Calculated properties

[DD-PBE0 on HSE06 geometries] monoclinic HfO2 (P2_1/c), oxygen self-interstitial next to a zirconium atom occupying a hafnium lattice site, charge -1, spin 1/2, about C1 symmetry, nucleus: Hf with 8 O at 2.05 to 2.32 Å, 2.18 Å from the atom with the most spin (remark: this charge is never the stable one; the isotropic part lacks core polarization): ¹⁷⁷Hf isotropic hyperfine parameter a_iso = -20.5 MHz, axial part (A∥ − A_iso)/2 of the ¹⁷⁷Hf hyperfine tensor = -0.66 MHz
[HSE06+D3(BJ)] V_Se with an added F in the near-interface region of amorphous Al2O3 on a WSe2 monolayer, d = 1.6 Å from interface 1 into ML WSe2 (remark: one site in one model; one charge is only metastable; includes a wider rearrangement of the stack; this method missed its lab check): E_t − E_V (0/-1, ML WSe2) = -0.22 eV
[r2SCAN ΔSCF] gallium nitride GaN, interstitial nickel, charge 0, atom: N with 1 Ni at 1.87 Å and 3 Ga at 1.88 to 1.96 Å, 1.9 Å from the defect (remark: such values missed their lab check): N 1s core-level shift relative to the perfect crystal = -0.47 eV, initial-state component of the nitrogen 1s XPS chemical shift, referenced to the defect-free host = -0.25 eV, final-state contribution to the N 1s core-level shift relative to the perfect crystal = -0.22 eV
[rev-vdW-DF2] dissociation of adsorbed SiHC(CH3)(NCH3)2 into adsorbed SiC(CH3)(NCH3)2 and H on Ni(111) (remark: this method missed its lab check; the saddle is mainly another motion than the bond's breaking; further bonds break past the saddle): activation energy (E_a) relative to the adsorbed reactant state = 0.09 eV
[ωB97M-V/SMD//B3LYP-D4 with 12 explicit outer waters] [Sn(C6H4O2)(OH)3(H2O)]− in water, octahedral, singlet, ligand bound by 2 phenolic O; ligand, in any protonation state: catecholate: sum of IAO charges on the outer-shell water molecules = -0.35 e
[harmonic transition-state theory on rev-vdW-DF2] reaction Ni(tmeda)Cl2* → NiCl2* + tmeda* on Ni/Si-terminated NiSi(111) precovered with 2.6 N(CH3)2 per nm², 1.54 nm² cell, tmeda: tetramethylethylenediamine (remark: this method missed its lab check on clean surfaces' barriers; the path may rise further; any barrier to entering the layer is left out; only an estimate, as no saddle converged; may be too fast, as any rise to the separated fragments isn't counted): log₁₀ of the reaction probability per gas-surface collision at 300 °C, without blocking by the layer = -0.1
[TASK] substitutional N on an O site near the amorphous SiO2/amorphous InGaZnO4 interface, d = 3.0 Å from interface 1 into a-InGaZnO4, first shell 1 Ga / 1 In / 2 Zn (remark: one site in one model; shallow levels aren't counted; includes a wider rearrangement of the stack; a more oxidized form may be more stable): q(E_F = E_VBM), a-InGaZnO4 = 5 e, stable charge q with the Fermi energy at the amorphous InGaZnO4 conduction-band edge = -1 e
[DD-RSH-CAM] tetragonal indium aluminum phosphide InAlP2 (P-4m2), cerium atom occupying an indium lattice site: nearest-neighbour distance d_NN of Ce (neighbour: P), charge 0 = 2.75 Å, displacement of Ce from the lattice site in charge state 0 = 0.07 Å
[HSE06] interstitial H in amorphous In-Sn-Zn oxide (In:Sn:Zn = 3:1:2) (remark: a learned potential made the glass; not checked against measurements; the RPA puts such levels lower in energy; some of its traps are shallow in r2SCAN, and may ionise in a larger cell): standard deviation over samples of the +1/-1 transition level, between each charge's most stable site = 0.13 eV
[r2SCAN+rVV10] HCOOH adsorbed on the clean InP(110) surface, molecular adsorbate, areal density 0.68 nm⁻²: surface distortion energy = 0.08 eV, deformation energy of the adsorbate = 0.13 eV, E_int between the deformed adsorbate and surface = -1.20 eV, adsorption energy contribution from nonlocal vdW correlation = -0.17 eV, ZPE change on adsorption = 0.01 eV, highest adsorbate harmonic frequency = 3057 cm^-1
[r2SCAN+rVV10] individual sodium atom on otherwise adsorbate-free germanium (100) with rows of buckled dimers forming a p(2×2) structure (remark: this method missed its lab check on barriers; it lies within the top layers, so is no ordinary adatom; may depend on the cell and k-mesh): minimum activation energy for surface diffusion by hopping = 0.044 eV, E_a for hopping along the second-fastest diffusion direction = 0.234 eV
[RPBE on r2SCAN geometries] hexagonal niobium nitride NbN (P-6m2), nickel atom occupying a niobium lattice site (remark: not checked against measurements): defect formation energy of dissolved Ni, chemical potentials fixed by bulk Ni and bulk Nb = 3.21 eV
[optB88-vdW//rev-vdW-DF2] reaction SiH2I2* → SiH2I* + I* on Si-terminated NiSi2(111) precovered with 5.2 CH2CHCH2 per nm², lateral cell area: 1.15 nm² (remark: the same calculation in rev-vdW-DF2 missed its lab check on clean surfaces' barriers; the layer has a lower arrangement that the search missed; the barrier may be too high, as the path starts above the reactants' lowest state; the surface itself rearranges; the layer rearranges into a higher form than its reference, and a lower one may exist; the search may have missed a lower arrangement of the layer; only an estimate, as no saddle converged): saddle-point energy with respect to the gaseous reactant = 1.08 eV
[HSE06-D3(BJ)//r2SCAN+rVV10 with a CCSD(T) cluster correction] α-cristobalite SiO2(101) with 4.9 single silanols per nm², etch step (*NH)SiF2(CH3) + HF(g) → *NH2 + SiF3(CH3)(g) (HF breaking the last Si-N back bond), 1.63 nm² cell (remark: not checked against measurements): energy of adsorption before reaction (negative = favourable) = -0.40 eV, overall reaction energy (isolated reactants to isolated products) = -0.48 eV, reaction energy before product desorption (relative to isolated reactants) = -0.97 eV, desorption energy of the gas-phase product = 0.49 eV
[optB88-vdW//rev-vdW-DF2] Al(iPr-amd)(CH3)2/Ni2Al3(10-11) (Al-terminated), iPr-amd: N,N'-diisopropylacetamidinate (remark: the same calculation in rev-vdW-DF2 missed its lab check; some starts fell apart, so it may be short-lived): surface binding energy of the adsorbate, E_b (negative if bound) = -1.89 eV, formation energy (reference phases: Al(s), CH4(g), NH3(g), H2(g)) = 4.47 eV
[HSE06] missing oxygen atom in amorphous Sn-Zn oxide with an Sn-to-Zn atomic ratio of 1:1, averaged over 3 sites whose O site has 1 Sn and 2 Zn neighbours (remark: a learned potential made the glass; not checked against measurements; the RPA puts such levels lower in energy; some of its traps are shallow in r2SCAN, and may ionise in a larger cell): transition level (0/2+) below E_c = -0.11 eV, E_CBM − ε(+2/0), with any energy-lowering hop made in each charge state = -0.22 eV, trap depth of ε(+2/0) below the CBM, no hop between the two charge states = -0.08 eV
[DD-PBE0 on HSE06 geometries] aluminum nitride AlN, silicon atom occupying an aluminum lattice site next to a beryllium atom occupying an aluminum lattice site, charge +1, spin 1/2, about Cs symmetry, nucleus: Al with 4 N at 1.89 to 1.90 Å, 2.84 Å from the atom with the most spin (remark: the isotropic part lacks core polarization): ²⁷Al Fermi contact coupling A_iso = 6.79 MHz, axial part b of the aluminum-27 hyperfine interaction (A∥ = A_iso + 2b) = 0.41 MHz
[optB88-vdW on rev-vdW-DF2 geometries] bare Pt(111) surface, ordered monolayer of the carboxylic acid C7H6O2 (R-COOH → RCOO* + ½ H2, R = phenyl), 4.28 molecules/nm², 2 per cell (remark: not checked against measurements): average reaction energy per adsorbate (uncoated surface and gas as reference, negative = favourable) = -0.77 eV
[PBE0-D3(BJ) on r2SCAN+rVV10 geometries] a-Si:H with 10 at.% H (H12Si108 model), reaction Si-Si + HCl → Si-Cl + H-Si of one molecule with one Si-Si bond, avg. over 2 typical bond sites (remark: barely checked against measurements; a learned potential made the glass; some cells of the glass have a lower form; probably about 0.2 eV too low, to judge by coupled cluster on molecules; many such bonds gave no path; the molecule may have easier ways to react; at some sites the attacked bond doesn't fully break): E(TS) − E(free molecule) − E(empty glass) = 0.70 eV
[ωB97M-V//ωB97X-D3(BJ)] Pt(CH3)2(cod) + Si2Cl6 → Pt(SiCl3)(CH3)(cod) + SiCl3CH3 in the gas phase (cod = 1,5-cyclooctadiene), cod: 1,5-cyclooctadiene (remark: not checked against measurements; part of the path wasn't followed, so the barrier may be higher): enthalpy change at 298 K from the separated reactants to the singlet activated complex of step 1 of 2 = 120.6 kJ mol⁻¹
[r2SCAN on r2SCAN+rVV10 geometries] β-Si3N4 (0001) covered by 6.0 F and 6.0 NH per square nanometre, surface Si atom (bonded to 3 N, and to C of the adsorbate; 1.2 Å below the adsorbate-free surface's top heavy atom) beside reacted AlEt3 (split into C4H10AlF (with F from the slab, on F) and C2H5 (on Si)), 0.67 nm⁻² coverage (remark: other products may be lower): initial-state Bader charge of Si (no core hole) = 3.00 e, Bader charge of Si with the core hole (hole charge included) = 2.69 e
[r2SCAN] amorphous In-Ga oxide (In:Ga = 2:1), O atom (bonded to 1 In and 3 Ga; 2.66 Å from the defect) at an O vacancy holding two H (charge +2; as one H on metal and a hydroxyl; the missing O was bonded to 1 In and 2 Ga; nearest metals Ga at 2.0 Å, Ga at 2.1 Å, In at 2.4 Å, In at 3.0 Å and Ga at 3.7 Å) (remark: not checked against measurements; a learned potential made the glass; without the cell's charged background, about 0.2 eV higher per unit of positive charge; with the core hole its sign may differ): O 1s XPS binding energy shift (initial-state approximation) referenced to the mean of all O sites in the defect-free film = 0.82 eV, initial-state ΔBE(O 1s) vs. the same atom without the defect = 0.10 eV
[r2SCAN with semicore states] amorphous indium gallium zinc oxide with an atomic ratio of In:Ga:Zn = 2:1:2, O atom (bonded to 4 In at 2.12 to 2.53 Å), undefected host, quenched structure no. 7 (remark: such values missed their lab check; a learned potential made the glass): ¹⁷O C_Q = -3.64 MHz
[LAK on r2SCAN geometries] amorphous In-Zn oxide (In:Zn = 5:1), In atom (bonded to 5 O; 3.40 Å from the defect) at an O vacancy holding two H (charge 0; as two H on metals; the missing O was bonded to 2 In and 1 Zn; nearest metals Zn at 1.9 Å, In at 2.2 Å, In at 2.4 Å, Zn at 3.2 Å and In at 3.4 Å) (remark: such values missed their lab check, which had only other elements; a learned potential made the glass; the structure isn't a minimum in HSE06): indium-115 quadrupolar coupling C_Q = -240 MHz
[r2SCAN] Cl_O in amorphous In-Zn oxide (In:Zn = 1:3), charge +1, as a chloride ion, with Cl bonded to In at 2.42 Å, Zn at 2.62 Å (remark: a learned potential made the glass): highest harmonic vibrational frequency of the defect atoms (host fixed) = 284 cm^-1, Bader charge on that Cl atom = -0.63 e
[r2SCAN+rVV10] boron-doped amorphous silica (4 B per 15 Si, Si30B8O72 supercell), reaction B-O + H2 → B-H + H-O of one molecule with one B-O bond, product structure for a typical bond of length 1.36 Å, where the B under attack has 3 O neighbors and the departing O has 1 B and 1 Si, at 149° to the bond (remark: the glass is a bond-switching model): separation between the B under attack and the departing O = 2.28 Å, B–H distance (attacked atom to the molecule's attacking atom) = 1.20 Å, distance of the transferred hydrogen from the incoming molecule's attacking hydrogen = 2.66 Å, distance between the leaving-group oxygen and the transferring hydrogen = 0.97 Å
[r2SCAN+rVV10] amorphous TiSi2O6, one He atom, at one cell's bottleneck, in a ring of 3 Ti, 3 Si and 6 O atoms, centred 2.26 Å from the nearest atom of the undisturbed glass, closest contact He to O 2.40 Å (remark: not checked against measurements; a learned potential made the glass; counted from a lower form of the glass): E_a for diffusion (highest transition state on the easiest route through the glass vs. the most stable site) = 0.29 eV
[r2SCAN-D4/SMD//B3LYP-D4] breaking of the Si-N bond of the SiN_x model cluster Si(NH2)(OH)2-NHSiH3 by the H3PO4/H3O⁺ pair in water, with 3 extra water molecules treated explicitly, 1 mol L⁻¹ preassembled etchant, via an associative pathway (remark: this method missed its lab check): complexation free energy at 25 °C (reactant complex minus separated reactants) = -32.5 kJ mol⁻¹, ΔG of TS1 for Si-O bond formation at 25 °C with respect to the separate reactants = -10.1 kJ mol⁻¹, ΔG of the first intermediate (adduct) vs. separated reactants at 25 °C = -40.4 kJ mol⁻¹, ΔG‡(TS2, H transfer) measured from the separated reactants at 25 °C = -26.3 kJ mol⁻¹, second-intermediate free energy referenced to the free reactants (adduct, 25 °C) = -53.5 kJ mol⁻¹, ΔG(TS3, Si–N cleavage) vs. separated reactants at 25 °C = -39.3 kJ mol⁻¹
[LAK with a full core hole on r2SCAN geometries] underdense amorphous InGaZnO4 of density 5.24 g/cm³, hydroxyl's O at interstitial H (charge +1) (remark: such values missed their lab check; a learned potential made the glass; some sites aren't minima in HSE06; some sites include a lasting rearrangement of the glass): mean O K-edge center-of-mass shift with respect to the defect-free structure at the same site, 3 sites bonded to 3 Zn = 0.97 eV
[PBEsol on r2SCAN+rVV10 geometries] a free-standing (-111) film of 6 cation layers cut from monoclinic (P21/c) ZrO2, 2×1 cell, bare, doped with 2 Y for Zr and 1 O vacancy per 89 Å² cell, dopants in the outermost cation layer (remark: the same calculation in r2SCAN+rVV10 missed its lab check): yttrium segregation energy with respect to the slab center (negative values favor segregation) = -1.028 eV per Y
[PBEsol + harmonic transition-state theory on rescaled r2SCAN geometries and vibrations] hexagonal Ti (P6_3/mmc), migration of the sulfur interstitial, along [001], the slowest diffusion direction (remark: not checked against measurements): common logarithm of the diffusion constant in m² s⁻¹ at 100 °C = -24.5, common logarithm of the diffusion constant in m² s⁻¹ at 400 °C = -16.1, common logarithm of the diffusion constant in m² s⁻¹ at 800 °C = -12.2, diffusion E_a (local Arrhenius slope, 400 °C) = 1.39 eV, log₁₀[D₀/(m² s⁻¹)] at 400 °C = -5.7
[optB88-vdW//rev-vdW-DF2] the reaction Ru(PhEt)(chd)* → Ru(cyclo[CH2CHCHCHCHCH])(PhEt)* + H* on Ru(10-15) precovered with 11.8 H per nm², 1.69 nm² cell, PhEt: ethylbenzene, chd: 1,3-cyclohexadiene (remark: the same calculation in rev-vdW-DF2 missed its lab check on clean surfaces' barriers; the barrier may be too low, as DFT didn't follow the whole path; any barrier to entering the layer is left out): saddle-point energy with respect to the gaseous reactant = -3.03 eV